DFT results

With r²SCAN, we obtain for ruthenium monosilicide (No. 221) (pure shear stress on the (110) plane in the [001] direction) (remark: past the first instability in r2SCAN) a minimum eigenvalue of the acoustic tensor at 14% shear strain of 62.8 GPa and a minimum eigenvalue of the acoustic tensor at 24.5% shear strain of 21.2 GPa.

With r²SCAN, we obtain for vanadium trialuminide (No. 139) (D0₂₂, (010)[100] shear, other stress components relaxed) a minimum eigenvalue of the acoustic tensor at 21% shear strain of 25.8 GPa.

With r²SCAN, we obtain for zinc sulfide (No. 186) (wurtzite-type, sheared along [1-100] on (0001) with the remaining stresses relaxed to zero) a minimum eigenvalue of the acoustic tensor at 28% shear strain of 3.8 GPa.

Calculations on Co (Fm-3m) (in tension along [100], other stresses relaxed) with GGA-PBEsol (remark: past the first instability in PBEsol) yield a ρv² of the slowest elastic wave at 15% elongation of -8.3 GPa, a ρv² of the slowest elastic wave at 17.5% elongation of -19.4 GPa and a ρv² of the slowest elastic wave at 27.5% elongation of -50.4 GPa.

Calculations on platinum dialuminide (No. 225) (CaF2-type, under uniaxial tensile stress along [110]) with r²SCAN (remark: past the first instability in r2SCAN) yield a ρv² of the slowest elastic wave at 17.5% elongation of 3.5 GPa.

With r²SCAN, we obtain for gallium antimonide (No. 216) (pure shear stress on the (111) plane in the [-1-12] direction) a minimum eigenvalue of the acoustic tensor at 24.5% shear strain of 5.6 GPa.

Calculations on molybdenum phosphide (No. 187) (WC structure, under uniaxial tensile stress along [0001]) with r²SCAN yield a ρv² of the slowest elastic wave at 12.5% elongation of 55.6 GPa and a ρv² of the slowest elastic wave at 15% elongation of 51.4 GPa.